Formula, Symmetry, Case, Functional, Result
cubic SrPd₄Ag, F4̄3m, "neutral vacancy on the Ag sublattice (V_Ag), 24-atom cell", HSE06, density of electronic states g(E) within roughly 0.4 eV on either side of the Fermi level 0.488 states/eV per atom
In2Sb4Te9, Cm, -, r²SCAN+D3(BJ), formation energy -0.22 eV atom⁻¹
monoclinic Cu₂HfSSe₂(001) slab, C2/m, 13.3 Å film, HSE06, computed VBM–CBM gap 1.44 eV
tetragonal Ni₄Zn(110) slab, I4/m, 3.9 Å film, PBEsol, total magnetic moment per atom 0.43 μB per atom